Within DD-PBE0 on HSE06 geometries, Mg on Hf's site next to a vacancy of O in HfO2 (space group Pca21) (charge +1, spin 1/2, on the O site with 3 Hf at a mean 2.10 Å, about C1 symmetry, nucleus: Hf with 7 O at 2.09 to 2.21 Å, 2.14 Å from the atom with the most spin) (remark: this charge is never the stable one; the electron may be partly the host's own; the isotropic part lacks core polarization) is found to have an isotropic ¹⁷⁷Hf hyperfine coupling a of -20.2 MHz and an axial ¹⁷⁷Hf hyperfine coupling b (A∥ = a + 2b) of -0.79 MHz.